First-principles data

When Al2NiY (Cmcm) is calculated with r2SCAN, for the best-conducting or the mean polarisation, the energy of the first plasmon for the polarisation of highest conductivity or averaged over polarisations is 14.77 eV.
When AlGaPt (F-43m) (wavelength: 532, thickness: 10) is calculated with PBE, for the best-conducting or the mean polarisation, the energy of the first plasmon for the polarisation of highest conductivity or averaged over polarisations is 15.44 eV.
When YPdGa (Pnma) is calculated with r2SCAN, for the best-conducting or the mean polarisation (remark: above a zero of ε1 at 2.45 eV that is too damped to count), the energy of the first plasmon for the polarisation of highest conductivity or averaged over polarisations is 13.25 eV.
We ran r2SCAN, for the best-conducting or the mean polarisation on Heusler AlCu2Zr (Fm-3m) (remark: above a zero of ε1 at 1.06 eV that is too damped to count) and found that its energy of the first plasmon for the polarisation of highest conductivity or averaged over polarisations is 14.85 eV.
When CaPdP (P63/mmc) (wavelength: 620, thickness: 10) is calculated with r2SCAN, for the best-conducting or the mean polarisation, the energy of the first plasmon for the polarisation of highest conductivity or averaged over polarisations is 3.63 eV.
We ran r2SCAN+rVV10, for the best-conducting or the mean polarisation on CaNiSi (Pnma) and found that its energy of the first plasmon for the polarisation of highest conductivity or averaged over polarisations is 15.21 eV.
When Na2O5Ta2 (P4_2/mmc) is calculated with r2SCAN, for the best-conducting or the mean polarisation, the energy of the first plasmon for the polarisation of highest conductivity or averaged over polarisations is 2.20 eV.
When Ba8Ge (Fm-3m) is calculated with r2SCAN, for the best-conducting or the mean polarisation (remark: above a zero of ε1 at 1.05 eV that is too damped to count), the energy of the first plasmon for the polarisation of highest conductivity or averaged over polarisations is 3.69 eV.
When BaMg2Al2 (I4/mmm) is calculated with r2SCAN, for the best-conducting or the mean polarisation (remark: above a zero of ε1 at 2.35 eV that is too damped to count), the energy of the first plasmon for the polarisation of highest conductivity or averaged over polarisations is 10.54 eV.
When MgSi2Th2 (P4/mbm) (wavelength: 633, thickness: 10) is calculated with PBEsol, for the best-conducting or the mean polarisation (remark: above a zero of ε1 at 1.10 eV that is too damped to count), the energy of the first plasmon for the polarisation of highest conductivity or averaged over polarisations is 14.26 eV.
We ran PBEsol, for the best-conducting or the mean polarisation on AlIn5Sr2 (P4/mmm) (wavelength: 532, thickness: 10) and found that its energy of the first plasmon for the polarisation of highest conductivity or averaged over polarisations is 11.30 eV.
We ran r2SCAN, for the best-conducting or the mean polarisation on CuSSe (P2_13) and found that its energy of the first plasmon for the polarisation of highest conductivity or averaged over polarisations is 1.72 eV.
When Au3Rb2 (Immm) is calculated with r2SCAN, for the best-conducting or the mean polarisation (remark: above a zero of ε1 at 1.11 eV that is too damped to count), the energy of the first plasmon for the polarisation of highest conductivity or averaged over polarisations is 6.54 eV.
When Au3Lu (Pmmn) is calculated with r2SCAN+rVV10, for the best-conducting or the mean polarisation, the energy of the first plasmon for the polarisation of highest conductivity or averaged over polarisations is 12.86 eV.
We ran r2SCAN, for the best-conducting or the mean polarisation on Mg3Pt3Sn2Ge (Imm2) (remark: above a zero of ε1 at 2.88 eV that is too damped to count) and found that its energy of the first plasmon for the polarisation of highest conductivity or averaged over polarisations is 15.77 eV.
We ran r2SCAN, for the best-conducting or the mean polarisation on AlGe2Y2 (P4/mbm) and found that its energy of the first plasmon for the polarisation of highest conductivity or averaged over polarisations is 15.61 eV.
When CaZn2 (Imma) is calculated with r2SCAN, for the best-conducting or the mean polarisation, the energy of the first plasmon for the polarisation of highest conductivity or averaged over polarisations is 11.88 eV.
When NaNb2S4 (P2/m) (wavelength: 633, thickness: 10) is calculated with r2SCAN, for the best-conducting or the mean polarisation, the energy of the first plasmon for the polarisation of highest conductivity or averaged over polarisations is 20.92 eV.
When BiZr (Pm-3m) is calculated with r2SCAN+rVV10, for the best-conducting or the mean polarisation, the energy of the first plasmon for the polarisation of highest conductivity or averaged over polarisations is 17.01 eV.
We ran PBEsol, for the best-conducting or the mean polarisation on C2Nb3Sn2Zr (P3m1) (wavelength: 450, thickness: 10) and found that its energy of the first plasmon for the polarisation of highest conductivity or averaged over polarisations is 17.80 eV.
When AuGaMg (F-43m) is calculated with r2SCAN, for the best-conducting or the mean polarisation, the energy of the first plasmon for the polarisation of highest conductivity or averaged over polarisations is 2.99 eV.
When Cd2Hg2Na11 (P-3m1) is calculated with r2SCAN, for the best-conducting or the mean polarisation, the energy of the first plasmon for the polarisation of highest conductivity or averaged over polarisations is 7.19 eV.
When HgTaS2 (P63/mmc) is calculated with r2SCAN+rVV10, for the best-conducting or the mean polarisation, the energy of the first plasmon for the polarisation of highest conductivity or averaged over polarisations is 1.45 eV.
When InS4Ta2 (R-3m) (wavelength: 633, thickness: 10) is calculated with r2SCAN+rVV10, for the best-conducting or the mean polarisation, the energy of the first plasmon for the polarisation of highest conductivity or averaged over polarisations is 20.87 eV.